DFT results

Calculations on In7Sr (space group Fm-3m) with r²SCAN yield an In 5s orbital occupancy per atom of 1.4, an occupied In 5s band centre relative to EF of -4.63 eV, an In 5p orbital occupancy per atom of 1.8 and an occupied In 5p band centre relative to EF of -2.98 eV.

Calculations on Bi3Pd4Ca2 (space group Cmce) with r²SCAN yield a spectral extent of optical hyperbolicity of 0.00 eV and a ⟨ε2^inter⟩ (800–2500 nm) of 37.

Calculations on SnMnAg2Cl6 (space group R-3) with r²SCAN+U+rVV10 yield a density of states effective mass for electrons of 0.85 m_0, a NC (300 K) of 2e+19 cm^-3, a gap to the next-higher conduction band in the same spin channel of 0.28 eV, a mh* of 3.4 m_0, a hole DOS mass mdh of 4.1 m_0 and a hole effective density of states (Nv) at 300 K of 2.1e+20 cm^-3.

With r²SCAN+rVV10, we obtain for C14H13Ag2NO5P2 (space group P-1) an O 2p orbital occupancy per atom of 5.0, an occupied O 2p band center relative to the valence band maximum of -3.82 eV, a N 2p orbital occupancy per atom of 3.6, an occupied N 2p band center relative to the valence band maximum of -4.42 eV, a H 1s orbital occupancy per atom of 0.7 and an occupied H 1s band center relative to the valence band maximum of -5.83 eV.

With r²SCAN+U, we obtain for Li2FeV(PO4)2 (space group P21/m) an electron effective mass along the b axis of 6.5 m_0 and an effective mass of electrons at an angle of 7° to the crystallographic a axis of 49 m_0.

With r²SCAN+U+rVV10, we obtain for VF4 (space group Pmna) a pressure coefficient of the band gap dE_g/dP of -21.1 meV/GPa, a theoretical volume deformation potential of the band gap aV of 0.41 eV, a theoretical direct-gap volume deformation potential aV of 0.23 eV, a volume dependence of the magnetic moment, ∂ln m/∂ln V of 0.03 and a bulk modulus under hydrostatic loading of 19.4 GPa.

Calculations on Y6Mg23Zn (space group Fm-3m) with r²SCAN yield an interband imaginary permittivity ε″ at 0.5 eV of 103, an interband imaginary permittivity ε″ at 0.75 eV of 67, an interband imaginary permittivity ε″ at 1 eV of 48, an interband imaginary permittivity ε″ at 1.25 eV of 37, an interband imaginary permittivity ε″ at 1.5 eV of 23 and an interband imaginary permittivity ε″ at 2 eV of 20.

With r²SCAN, we obtain for Al2Rh4NiMg (space group P4/mmm) a magnitude of the Ni quadrupole coupling constant of 5.69 MHz, a highest nuclear quadrupole resonance frequency of nickel of 2.84 MHz, a main component Vzz of the EFG tensor at Rh of 0.55 ×10²¹ V/m² and an asymmetry parameter η of the Rh EFG tensor of 0.34.

With r²SCAN shifted to the HSE06 gap, we obtain for Pd2MnZn2O8 (space group C2/m) a long-wavelength refractive index of 2.57, a high-frequency relative permittivity of 6.63, a refractive index at 589 nm of 2.78, an optical birefringence (λ → ∞) of 0.226, a birefringence at 589 nm of 0.281 and an Abbe number of 8.6.

With r²SCAN, we obtain for WTiTlO5F (space group Ima2) a main component Vzz of the EFG tensor at Tl of 11.7 ×10²¹ V/m², an asymmetry parameter η of the Tl EFG tensor of 0.53, a main component Vzz of the EFG tensor at Ti of 8.43 ×10²¹ V/m², an asymmetry parameter η of the Ti EFG tensor of 0.08, a magnitude of the Ti quadrupole coupling constant of 50.4 MHz and a highest nuclear quadrupole resonance frequency of titanium of 10.8 MHz.

With r²SCAN+rVV10, we obtain for Hg3Tl2Te4 (space group C2/c) a nearest-neighbour bond length d(Hg–Te) of 2.68 angstrom and a nearest-neighbour bond length d(Tl–Te) of 3.28 angstrom.

Calculations on SnCuNi (space group P42/mmc) with r²SCAN yield a ⟨ε2^inter⟩ (800–2500 nm) of 17.

With r²SCAN, we obtain for Re2SrBa3O9 (space group P63/m) a m* of holes parallel to the (001) plane of 3.0 m_0 and a c-axis hole mass mh,c of 2.6 m_0.

With r²SCAN, we obtain for Mn3Mo3B8 (space group Pmm2) a stiffness coefficient c44 of 193 GPa, a stiffness coefficient c55 of 206 GPa and a stiffness coefficient c66 of 216 GPa.

With r²SCAN, we obtain for Fe2Ge (space group Pnma) a nearest-neighbour bond length d(Fe–Ge) of 2.50 angstrom.

Calculations on CrYC2 (space group P63/mmc) with r²SCAN yield a product of resistivity and electron mean free path along the least favourable axis of 30.4 ×10⁻¹⁶ Ω m².